{"formula": "further B atom added to Rh(211) with an existing B coverage of 11.2 atoms nm⁻²", "case": "1.78 nm² surface supercell", "xc": "rev-vdW-DF2", "remark": "this method missed its lab check on clean surfaces; the clean surface's cell may differ in width", "adsorption energy relative to that on the clean surface (positive = destabilized) [eV]": 0.85}
{"formula": "CH3CH2O adsorbed on Mo(110) precovered with 1.1 PhMe per nm²", "case": "1.75 nm² surface supercell", "xc": "rev-vdW-DF2", "remark": "this method missed its lab check on clean surfaces; the clean surface's cell may differ in width", "adsorption energy relative to that on the clean surface (positive = destabilized) [eV]": 0.07}